First-principles data

HF/a-SiO2 with 4.1 surface OH groups per nm², 0.69 intact molecules per nm² by r²SCAN+rVV10 (remark: one small patch, and a learned potential made the glass; the surface is metastable, as it has a lower form) → smallest H-acceptor separation among adsorbate-donated F-H···O hydrogen bonds 1.59 Å, largest F-H bond length change upon adsorption 0.037 Å